When Cr₂GeO₆ (space group Cmmm) is calculated with DFT (r2SCAN), the bulk modulus B0 is 252 GPa.
When LaCo₂Al₉ intermetallic (space group Cmc2₁) is calculated with DFT (r2SCAN), the bulk modulus B0 is 99 GPa.